Computed values

With HSE, we obtain for CsSnGaF6 (P1, no. 1) (remark: doubtful: this method may have relaxed the cell to another structure than the given one; without LO-TO splitting) a highest zone-center phonon of 567 cm-1.
Calculations on Pt3Cd (Pm-3m, no. 221) (on the lattice of Pt3Ag) with HSE (remark: doubtful: differences from other cells or methods may come from unequal k-meshes, smearings or other settings; without LO-TO splitting) yield a highest zone-center phonon of 204 cm-1.